First-principles data

PtSi (Pnma), Ge on Si's site; RPBE (remark: not checked against measurements; the crystal distorts easily, so it may depend on the cell); formation energy relative to that of Ge's most stable site (extreme Pt-rich limit, where a native defect costs no energy): 0.00 eV; formation energy relative to that of Ge's most stable site (extreme Si-rich limit, where a native defect costs no energy): 0.00 eV; formation energy relative to that of Ge's most stable site (chemical potentials midway between their two extremes): 0.00 eV
Ti-substituted Pca2₁ Hf0.5Zr0.5O2, 6.25% of cation sites, (001) film at 0% biaxial strain, one quasi-random Hf15Zr15Ti2O64 cell, single domain, axis 1 the long one and 3 along the polarization as counted from fluorite; DFT-LDA (remark: not checked against measurements); elastic constant C44: 89 GPa; elastic constant C55: 93 GPa; elastic constant C66: 135 GPa
amorphous InGaO_x (In/Ga = 1/1), Ga atom (bonded to 4 O; 2.21 Å from the defect) at interstitial H (charge -1; as H on metal; nearest metals Ga at 1.7 Å, Ga at 2.2 Å, In at 2.3 Å, In at 2.9 Å and Ga at 3.1 Å); LAK on r2SCAN geometries (remark: such values missed their lab check; a learned potential made the glass; usually not the lowest form at this charge; includes a lasting rearrangement of the glass); quadrupole coupling C_Q of ⁷¹Ga: 24.7 MHz
surface reaction AlI(ads) → Al(ads) + I(ads) on Mo(321); harmonic transition-state theory on rev-vdW-DF2 (remark: this method missed its lab check on barriers); log10 of the forward rate constant in s⁻¹ (200 °C): 11.6; log10 of the forward rate constant in s⁻¹ (300 °C): 11.7; log10 of the forward rate constant in s⁻¹ (400 °C): 11.7; log10 of the backward rate constant in s⁻¹ (300 °C, per site at unit coverages): 8.5; log10 of the reaction probability per collision from the gas (300 °C): 0.0
second intermediate in the aqueous cleavage of the Sc-O bond of Sc(OH)2(H2O)-OSc(OH)2(H2O) (a cluster model of Sc2O3) by H2O2 (keeping its O-O bond), 3 further explicit waters, etchant at 1 mol/L, a path on which the metal first binds the new group; at this point: with the bond whole and a new group other than water on the metal; B3LYP-D4/C-PCM; Sc-O distance (bond to the leaving group): 2.164 Å
an isolated pair of neutral H and Au atoms, lowest electronic state found, relative to the separate atoms; scalar-relativistic ωB97M-V (remark: not checked against measurements); interaction energy (0.3 Å apart): 525.1 eV; interaction energy (0.35 Å apart): 361.5 eV; interaction energy (0.4 Å apart): 255.3 eV; interaction energy (0.45 Å apart): 183.0 eV; interaction energy (0.5 Å apart): 132.7 eV; interaction energy (0.6 Å apart): 71.52 eV
amorphous In-Ga-Zn oxide (In:Ga:Zn = 3:1:2), O atom (neighbours Zn at 1.90 Å (which has 4 O), Zn at 2.03 Å (5 O), In at 2.19 Å (5 O), In at 2.29 Å (5 O)), defect-free, quenched sample 1, 1 eV broadening, energy scale calibrated to ZnO's measured peak; LAK with a full core hole on r2SCAN geometries (remark: not checked against measurements; a learned potential made the glass); peak cross-section of the O K-edge absorption (1st of 2 peaks): 1.03 Mb; peak cross-section of the O K-edge absorption (2nd of 2 peaks): 0.62 Mb
Al2Y (Fd-3m, #227), Al vacancy defect; r2SCAN + transition-state theory with r2SCAN vibrations (remark: this method missed its lab check on diffusion in compounds); log10 of the defect's own diffusion coefficient in cm²/s at 300 °C: -10.2
[Au(CH3N5)(OH)(H2O)2]²⁺(aq), square planar, singlet, ligand bound by 1 ring N, protonated at ring N; ligand, in any protonation state: 5-aminotetrazolate; B3LYP-D4/C-PCM with no outer waters; bond length from Au to the ligand's ring N: 1.993 Å; bond length from Au to hydroxide: 1.950 Å; shortest bond length from Au to water: 2.043 Å; longest bond length from Au to water: 2.074 Å
polar orthorhombic HfO2 (space group Pca2₁), (001) film at -1% biaxial strain, uniform polarization reversal through the tetragonal structure; DFT (PBEsol) (remark: the same calculation in r2SCAN+rVV10 missed its lab check; real films switch at far lower fields); intrinsic coercive field from the path's steepest slope (forward): 18.6 MV/cm; intrinsic coercive field from the path's steepest slope (backward): 18.4 MV/cm
gas-phase reaction Ga(EtCp) → Ga + EtCp; PBE0-D3(BJ) (remark: not checked against measurements); bond dissociation enthalpy at 298 K: 336.2 kJ/mol; reaction entropy at 298 K and 1 bar: 137 J/(mol K)
amorphous GaZnO_x (Ga/Zn = 1/2), O atom (neighbours Ga at 1.81 Å (which has 4 O), Zn at 1.91 Å (4 O), Zn at 1.94 Å (4 O); 3.72 Å from the defect) at an O vacancy holding one H (charge +1; as H on metal; the missing O was bonded to 2 Ga and 1 Zn; nearest metals Ga at 1.7 Å, Zn at 2.9 Å, Ga at 3.0 Å, Zn at 3.4 Å and Zn at 3.4 Å); r2SCAN meta-GGA (remark: not checked against measurements; a learned potential made the glass; without the cell's charged background, about 0.2 eV higher per unit of positive charge; with the core hole its sign may differ); initial-state O 1s binding-energy shift (relative to its element's mean in the defect-free film): 0.04 eV; initial-state O 1s binding-energy shift (relative to the same atom without the defect): -1.00 eV
CH2N* → CH2* + N* on the Si-terminated (10-11) surface of hexagonal MoSi2; harmonic transition-state theory on rev-vdW-DF2 (remark: this method missed its lab check on barriers); log10 of the forward rate constant in s⁻¹ (200 °C): 3.7; log10 of the forward rate constant in s⁻¹ (300 °C): 5.4; log10 of the forward rate constant in s⁻¹ (400 °C): 6.6; log10 of the backward rate constant in s⁻¹ (300 °C, per site at unit coverages): 3.5
gas-phase reaction [AlMeCl2]2 → 2 AlMeCl2; a collision-limit estimate on ωB97M(2)//PBE0-D3(BJ) (remark: not checked against measurements); log10 of an upper bound on the high-pressure rate constant in s⁻¹ (200 °C): 4.8; log10 of an upper bound on the high-pressure rate constant in s⁻¹ (300 °C): 7.2; log10 of an upper bound on the high-pressure rate constant in s⁻¹ (400 °C): 8.8
amorphous InZnO_x (In/Zn = 1/5), H atom (neighbours Zn at 1.66 Å (which has 3 O), Zn at 1.73 Å (3 O); nearest O at 2.65 and 2.75 Å) at an O vacancy holding one H (charge -1; as H on metal; the missing O was bonded to 1 In and 3 Zn; nearest metals Zn at 1.8 Å, Zn at 2.2 Å, In at 2.3 Å, Zn at 2.5 Å and Zn at 3.1 Å); r2SCAN meta-GGA (remark: such values missed their lab check, which had only other elements; a learned potential made the glass; it may ionize in a larger cell; metals trap two of the electrons, and in HSE06 such forms are almost never as stable as charge +1); quadrupole coupling C_Q of ²H: 0.067 MHz; field-gradient asymmetry η: 0.21
rutile TiO2 supercell (8 formula units) with 4 In and 4 Sb substituting for Ti atoms, lowest arrangement found, stress-free, space group P-421m, the ideal rutile cell's axes a ≤ b, single domain at 0 K and fixed strain; r2SCAN+rVV10 with PBEsol's Born charges and ε∞ (remark: this method missed its lab check; undoped rutile TiO2 comes out much too soft); permittivity between fields of ±1 MV/cm (along b): 13.7; polarization induced by 1 MV/cm (along b): 1.13 μC/cm²; energy density stored at 1 MV/cm (along b): 0.57 J/cm³
a-MgAl2O4, reaction Mg-O + H2O → Mg-OH + H-O of one molecule with one Mg-O bond, at one 2.27 Å bond picked for a low transition state, with the attacked Mg bonded to 5 O, and the leaving O to 2 Al and 2 Mg at angles of 86°, 89° and 127° to the bond; PBE0-D3(BJ) on r2SCAN+rVV10 geometries (remark: the same calculation in r2SCAN+rVV10 missed its lab check on reaction energies; a learned potential made the glass; other bonds change too; the search is unsure in glasses with a metal); reaction energy (from the free gas and the empty glass, negative if favourable): -0.36 eV
the reaction Ru(MeCp)2(g) + 31/2 O2(g) → Ru(s) + 12 CO2(g) + 7 H2O(g); CCSD(T) with measured sublimation enthalpies; reaction enthalpy at 298 K: -68.51 eV
Nb in place of Hf at the 180° domain wall on (010) in polar orthorhombic (Pca21) HfO2, with the tetragonal pattern kept and the polar layers in register, charge +1, defect at (0, 0, 0) of the non-polar parent's cell, one defect per 53 Å² of wall; PBEsol on r2SCAN+rVV10 geometries (remark: not checked against measurements; uncorrected for its images' field, which can attract the wall); binding energy to the wall (positive if they attract): 0.213 eV; size of its energy difference between the two domains: 0.001 eV
self-trapped holes (a peroxide at charge +2) in amorphous Ga-Zn oxide (Ga:Zn = 1:1), on atoms within a few Å of an O site at the top of the valence band, originally bonded to Zn at 1.91 Å, Zn at 1.99 Å, Zn at 2.02 Å, Zn at 2.05 Å; DD-PBE0 (remark: a learned potential made the glass; not checked against measurements, and a related check on crystals missed; one site in one model); transition level below conduction band (+2/0): 2.99 eV; transition level above valence band (+2/0): 1.36 eV
Si(100)-2×1:H, with a single H on every dimer atom, reaction Si-H* + GeH4 → Si-GeH3* + H2, 1.18 nm² cell; ωB97M-V//r2SCAN+rVV10 (remark: not checked against measurements); reaction energy (from the separated reactants to the separated products, with the product in its lowest form found): -0.25 eV
ZnF2(110), reaction ZnBr* + F* → Zn vacancy + ZnFBr(g) at a top Zn atom (originally bonded to 5 F), 1.65 nm² cell; RPBE//r2SCAN+rVV10 (remark: not checked against measurements); desorption energy of the etch product: 1.23 eV
β-Si3N4(0001) with NH2 and NH coverages of 6.0 and 6.0 nm⁻², band of the rock of NH2 bonded to Hf and Si (one mode per cell) at the reacting site after the step N-HfCl3* + NH3 → N-HfCl2(NH2)* + HCl (earlier: HfCl4 binds at N-H and loses Cl as HCl), 1.5 nm² cell; r2SCAN+rVV10 (remark: not checked against measurements; the product may have lower forms; less sure, as it couples to atoms that were held); infrared intensity (per cell, field normal to the surface): 19 km/mol
gaseous In(iPr)2, name: diisopropylindium; binary-encounter-Bethe (BEB) theory on Hartree-Fock orbitals with an ωB97M-V threshold (remark: not checked against measurements); electron-impact ionization rate coefficient (Maxwellian electrons, kT = 2 eV): 1.3e-15 m³/s; electron-impact ionization rate coefficient (Maxwellian electrons, kT = 3 eV): 6.9e-15 m³/s; electron-impact ionization rate coefficient (Maxwellian electrons, kT = 5 eV): 3.4e-14 m³/s; electron-impact ionization rate coefficient (Maxwellian electrons, kT = 10 eV): 1.6e-13 m³/s